According to HSE06 hybrid DFT, V_O–H complex near the a-Al2O3/a-InGaZnO4 interface (1.6 Å deep in a-InGaZnO4, measured from interface 2) (remark: one site in one model; one charge is only metastable; the glass itself may hold the carrier; the passivant doesn't stay bonded at the defect; includes a wider rearrangement of the stack; an unsure charge correction; its depth differs with its charge; this method missed its lab check) has a thermodynamic charge-state transition energy (+3/+1) measured from the valence band top of amorphous InGaZnO4 of 2.73 eV.
At the HISS level, H_i at the a-SiO2/a-InGaZnO4 interface (model no. 2) (1.5 Å from interface 1 in a-SiO2, bonded to 1 O for q = +1 and to 1 O for q = -1) (remark: one site in one model; a metastable level in HSE06; includes a wider rearrangement of the stack; the H stays a proton, with its electrons on the stack's own atoms; the same calculation in HSE06 missed its lab check) shows a thermodynamic charge-state transition energy (0/-1) measured from the valence band top of amorphous InGaZnO4 of 3.26 eV.
At the HISS level, V_O–2H complex near the interface of a-HfO2 on a-InGaZnO4 (5.7 Å deep in a-HfO2, measured from interface 1) (remark: one site in one model; one charge is only metastable; the same calculation in HSE06 missed its lab check) shows a thermodynamic charge-state transition energy (+2/0) measured from the valence band top of amorphous InGaZnO4 of 4.38 eV.